Formula, Symmetry, Method, Remark, Formation energy per atom [eV atom⁻¹]
As1 Na2 P1 Si1, No. 46, DFT (PBEsol), -, -0.37
Al2 Ge1 N4 Zn1, No. 6, rev-vdW-DF2, doubtful: it includes the strain energy of another functional's geometry, -0.91
Ca2 Cl2 Hg1 O2, No. 12, DFT (r2SCAN), -, -2.27
ordered MoSe1.5Te0.25S0.25, No. 1, r2SCAN+D3(BJ), -, -0.61